revPBE+D3(BJ) predicts that the neutral Si_Ge defect (site 1 of 2) in ordered Ge0.75Si0.25O2 (space group Cmmm) (24-atom supercell, referenced to the pure elements) (remark: doubtful: it includes the strain energy of another functional's geometry) has a formation energy E_f of -3.00 eV.
DFT (PBE) gives the neutral V_P defect in a sheet of Cu2WP2Cl2 (28-atom supercell, referenced to the pure elements) (remark: doubtful: it includes the strain energy of another functional's geometry) a formation energy E_f of 1.25 eV.
SevenNet-l3i5 (machine-learned potential) gives the neutral C_i defect in Zr2W2C3 (space group R3m) (28-atom supercell, referenced to the pure elements) a formation energy E_f of -0.26 eV.
MACE-MPA-0 (machine-learned potential) predicts that the neutral Sb_i defect in rosiaite-type strontium metaantimonate (27-atom supercell, referenced to the pure elements) has a formation energy E_f of 2.79 eV.
SevenNet-l3i5 (machine-learned potential) predicts that a neutral Cs interstitial in Cs2GeCl6 (space group Fm-3m) (36-atom cell, from the pure elements) has a formation energy E_f of -1.89 eV.
DFT (PBEsol) predicts that the neutral Ge_Si defect in ordered Ge1.5Si1.5N4 (space group P-6) (28-atom supercell, referenced to the pure elements) has a formation energy E_f of 2.45 eV.
DFT (r2SCAN) predicts that the neutral Ag_Au defect in silver tetrafluoroaurate (AgAuF4) (space group I4/mcm) (24-atom supercell, referenced to the pure elements) (remark: doubtful) has a formation energy E_f of -0.19 eV.
SevenNet-l3i5 (machine-learned potential) predicts that the neutral V_Ge defect in ordered TiSi0.5Ge0.5 (space group P2/m) (24-atom supercell, referenced to the pure elements) has a formation energy E_f of 1.15 eV.
optB88-vdW gives the neutral Ga_i defect in ordered In0.75Ga0.25Te0.5Se0.5 (space group P3m1) (32-atom supercell, referenced to the pure elements) (remark: doubtful: it includes the strain energy of another functional's geometry) a formation energy E_f of 0.94 eV.
SevenNet-0 (machine-learned potential) gives a neutral O vacancy (site 2 of 4) in Y2TaNbO8 (space group C2) (24-atom cell, from the pure elements) a formation energy E_f of 6.15 eV.
DFT (r2SCAN) predicts that the neutral V_Ge defect in tantalum digermanide (TaGe2) (space group P3212) (in the tantalum-rich limit, using a cell of 27 atoms) has a formation energy E_f of 0.78 eV.
DFT (PBE) gives the neutral Nb_Li defect in ordered Na0.5Li0.5NbO3 (space group R3) (40-atom supercell, referenced to the pure elements) a formation energy E_f of 2.53 eV.